Formula & Space group & Method & Calculated lowest direct bandgap [eV] \\
\hline
3R-molybdenum(IV) sulfide & R3m & r2SCAN+rVV10+SOC & 1.719 \\